Simulation summary

- NiNb7Si8 (Pm): r²SCAN electronic density of states near the Fermi level (within about 0.4 eV) 0.433 states/eV per atom
- Mn5Si3 (P63/mcm), +2% uniaxial strain parallel to [11-20]: r²SCAN electronic density of states near the Fermi level (within about 0.4 eV) 0.953 states/eV per atom
- Fe3Co6InAl2 (Immm), -2.4% biaxial strain in the (001) plane: PBEsol electronic density of states near the Fermi level (within about 0.4 eV) 0.510 states/eV per atom, spin polarisation in the vicinity of the Fermi level -14.19 %, maximum local spin moment 2.712 μB, average in-plane stress (tensile positive) -10.97 GPa
- Nb5Ta3N8 (P3m1), +0.5% uniaxial strain parallel to [0001]: PBEsol electronic density of states near the Fermi level (within about 0.4 eV) 0.102 states/eV per atom, elastic strain energy 0.588 meV atom⁻¹, σ (uniaxial, tension positive) 3.825 GPa
- WSiC2 (Cm), biaxially strained by -2.4% in the (001) plane: PBEsol electronic density of states near the Fermi level (within about 0.4 eV) 0.328 states/eV per atom, elastic strain energy 21.78 meV atom⁻¹, average in-plane stress (tensile positive) -12.21 GPa
- MoTiW2Se8 (Pmm2): r2SCAN+D3(BJ) electronic density of states near the Fermi level (within about 0.4 eV) 0.244 states/eV per atom
- MoW2TaSe8 (Pmm2): optB88-vdW electronic density of states near the Fermi level (within about 0.4 eV) 0.257 states/eV per atom
- Pb2Pd3Pt5Ge2 (Pmm2), pressurized to 4.5 GPa: r2SCAN+rVV10 electronic density of states near the Fermi level (within about 0.4 eV) 0.361 states/eV per atom
- HfTi2VS8 (P2): PBE electronic density of states near the Fermi level (within about 0.4 eV) 0.332 states/eV per atom, spin polarisation in the vicinity of the Fermi level 70.67 %, maximum local spin moment 0.959 μB
- TaNb2W3C5 (Cm), +2% biaxial strain in the (010) plane, other dimensions held: r²SCAN electronic density of states near the Fermi level (within about 0.4 eV) 0.386 states/eV per atom, elastic strain energy 17.59 meV atom⁻¹, average in-plane stress (tensile positive) 11.57 GPa
- Ti3Hf4N7 (C2/m), -2% uniaxial strain parallel to [010]: PBEsol electronic density of states near the Fermi level (within about 0.4 eV) 0.354 states/eV per atom, elastic strain energy 5.812 meV atom⁻¹, σ (uniaxial, tension positive) -8.872 GPa
- FeGeSi (Fmmm), biaxially strained by +3% in the (001) plane: TPSS electronic density of states near the Fermi level (within about 0.4 eV) 0.417 states/eV per atom, maximum local spin moment 1.252 μB
- Ni9Pt2Fe (P4/mmm), biaxially strained by +3% in the (110) plane: PBEsol electronic density of states near the Fermi level (within about 0.4 eV) 1.308 states/eV per atom, spin polarisation in the vicinity of the Fermi level -52.69 %, maximum local spin moment 2.877 μB, elastic strain energy 25.94 meV atom⁻¹, average in-plane stress (tensile positive) 12.02 GPa
- Ru8Nb4TaTi3 (P4mm), biaxially strained by +1% in the (100) plane: SCAN electronic density of states near the Fermi level (within about 0.4 eV) 0.699 states/eV per atom
- Ag2Cu7Sn2Bi (P3m1): PBE electronic density of states near the Fermi level (within about 0.4 eV) 0.247 states/eV per atom
- Ta5As6 (P63/mcm): LDA electronic density of states near the Fermi level (within about 0.4 eV) 0.504 states/eV per atom
- VTiHfN3 (P3m1): r2SCAN+rVV10 electronic density of states near the Fermi level (within about 0.4 eV) 0.510 states/eV per atom
- titanium monosilicide (Cmcm): PBEsol electronic density of states near the Fermi level (within about 0.4 eV) 0.605 states/eV per atom
- Pt5SSe5Te4 (P3m1), biaxially strained by -1% in the (0001) plane: LDA electronic density of states near the Fermi level (within about 0.4 eV) 0.330 states/eV per atom
- La4Mn3FeSi4 (Pmm2): PBEsol electronic density of states near the Fermi level (within about 0.4 eV) 0.870 states/eV per atom, spin polarisation in the vicinity of the Fermi level -36.32 %, maximum local spin moment 1.891 μB
- niobium dioxide (C2/m), +2.4% biaxial strain in (100), no Poisson relaxation: AM05 electronic density of states near the Fermi level (within about 0.4 eV) 0.294 states/eV per atom
- WTi2HfO8 (Imm2): r2SCAN+rVV10 electronic density of states near the Fermi level (within about 0.4 eV) 0.281 states/eV per atom, spin polarisation in the vicinity of the Fermi level 73.66 %, maximum local spin moment 1.110 μB
- Al7Cu4CoIr4 (Cmm2), biaxially strained by -2.25% in the (100) plane: PBEsol electronic density of states near the Fermi level (within about 0.4 eV) 0.426 states/eV per atom, spin polarisation in the vicinity of the Fermi level -38.28 %, maximum local spin moment 1.559 μB
- Sb2PI (P3m1), at 4.5 GPa: LDA electronic density of states near the Fermi level (within about 0.4 eV) 0.397 states/eV per atom
- platinum dibismuthide (P31m): LAK electronic density of states near the Fermi level (within about 0.4 eV) 0.377 states/eV per atom
- LiInO (P-42m): PBE electronic density of states near the Fermi level (within about 0.4 eV) 0.300 states/eV per atom
- Ni2CoB3 (Amm2), biaxially strained by +1% in the (001) plane: r²SCAN electronic density of states near the Fermi level (within about 0.4 eV) 0.379 states/eV per atom
- Ge11C (P3m1), biaxially strained by +0.8% in the (0001) plane: PBEsol electronic density of states near the Fermi level (within about 0.4 eV) 0.096 states/eV per atom, elastic strain energy 1.347 meV atom⁻¹, average in-plane stress (tensile positive) 1.331 GPa
- V2Ta3Hf2C7 (R3m): optB88-vdW electronic density of states near the Fermi level (within about 0.4 eV) 0.353 states/eV per atom
- In4Cu7Ni (P-3m1): AM05 electronic density of states near the Fermi level (within about 0.4 eV) 0.263 states/eV per atom
- Si2GeSn (Cm), +0.5% uniaxial strain parallel to [100]: PBEsol electronic density of states near the Fermi level (within about 0.4 eV) 0.124 states/eV per atom, elastic strain energy 0.139 meV atom⁻¹, σ (uniaxial, tension positive) 0.405 GPa
- VHfSe4 (P-3m1), biaxially strained by -1% in the (0001) plane: PBE+D3(BJ) electronic density of states near the Fermi level (within about 0.4 eV) 0.460 states/eV per atom, spin polarisation in the vicinity of the Fermi level 53.28 %, maximum local spin moment 1.186 μB, elastic strain energy 1.665 meV atom⁻¹, average in-plane stress (tensile positive) -1.267 GPa